Computed values

When an O atom (bonded to 3 In and 1 Zn at 2.00 to 2.35 Å) in InGaZnO4 (amorphous) (quenched sample no. 2, free of defects) is calculated with r2SCAN (remark: such values missed their lab check; a learned potential made the glass), the ¹⁷O NMR quadrupolar coupling parameter C_Q is -1.76 MHz and the electric field gradient asymmetry parameter is 0.07.